First-principles data

Compound	Space group	Case	Theory	Remark	Mean electron effective mass [electron masses]	measured
WMoS4	R3m	+2% uniaxial strain along [11-20]	GFN1-xTB (tight binding)	doubtful: it relaxed to a cell whose proportions differ from the given one's by over 8%	0.83	-
Te₂V₂O₉	Fdd2	-	GGA-PBEsol	-	8.60	-
WMo3Te8	Imm2	-	GGA-PBE	doubtful	0.48	-
elpasolite Cs₂LiYCl₆	Fm-3m	-	GLLB-SC	-	1.39	-
SiCO₄	Cmmm	-	PBEsol+D3(BJ)-ATM	-	0.46	-
h-BN	P6₃/mmc	-	rev-vdW-DF2	-	0.52	-
Sc₂AsPO₈	I-4m2	+2% uniaxial strain along [100]	GGA-PBE	doubtful	0.90	-
ordered Sb₂S₁.₅Se₁.₅	Pm	-0.5% uniaxial strain along [010]	DFT-LDA	-	0.38	-
PbSnI₆	R3	-	r2SCAN+D3(BJ)	-	0.89	-
ZrSi₂Ge₃	P3m1	-	GGA-PBE	doubtful: the gap is so narrow that the bands may be inverted	0.47	-
MgSiO₃	C2/m	-	GGA-PBE	-	0.42	-
AlNbO4	P-4m2	-	r²SCAN	doubtful	0.75	-
Nb2O5	Pmm2	+1% biaxial strain in the (010) plane	GGA-PBEsol	-	0.58	unstrained Nb2O5 (phase not stated): electron mass 3 m_e (density-of-states)
ordered Sn₀.₇₅Ge₀.₂₅S₀.₂₅Se₁.₇₅	-	two-dimensional crystal, -1% biaxial strain in its plane	GGA-PBEsol	doubtful	0.36	-
ordered Mo₀.₂₅W₀.₇₅S₀.₅Se₁.₅	-	two-dimensional crystal	GGA-PBEsol	-	0.50	-
ordered MoS₁.₅Se₀.₅	R3m	-	PBE+D3(BJ)	doubtful	0.61	-
M'-YTaO₄	P2/c	at 10 GPa	GGA-PBE	-	1.70	-
ZnZrI₆	R3	+4.5% shear strain between [11-20] and [1-100]	GLLB-SC	doubtful	0.71	-
ordered Mg₀.₄Zn₀.₆O	Imm2	+3% biaxial strain in the (010) plane	r²SCAN	-	0.27	-
ordered Tl₃Si₀.₅Ge₀.₅F₇	Cmmm	+2.4% biaxial strain in the (100) plane	GGA-PBEsol	-	0.49	-
YSc₅In₂N₈	R3m	+4.5% uniaxial strain along [11-20], other dimensions held	r²SCAN	doubtful	0.58	-
KScHf2O6	Amm2	at 15 GPa	rSCAN	doubtful	2.88	-
NaBiTi₂O₆	C2/m	+1% biaxial strain in the (100) plane	GGA-PBE	-	1.68	-
MgCu₂TiO₄	C2/m	-	GGA-PBE	-	0.82	-
ordered Ge₀.₅Si₂.₅N₄	I-4	+2% biaxial strain in the (110) plane, other dimensions held	GGA-PBEsol	-	0.64	-
Li₂CuTeS₃I	Cm	+2% biaxial strain in the (010) plane, other dimensions held	GGA-PBEsol	-	0.39	-
NaAgLi2H8N4	C2	+1.2% uniaxial strain along [001]	GGA-PBEsol	-	0.56	-
Sc₃Ga₃WO₁₂	R3	-	revTPSS	doubtful	3.70	-
ordered Cs₀.₅Rb₀.₅PbBr₃	P4/mmm	-	r²SCAN	-	0.22	-
ordered W₀.₂₅Mo₀.₇₅S₀.₇₅Te₁.₂₅	Cm	+3.6% shear strain between [010] and [001]	SCAN	-	0.61	-
SrPbTi₂O₆	Amm2	-	SCAN	-	0.79	-
ferroelectric NaNO₂	-	-	DFT-LDA	-	2.40	-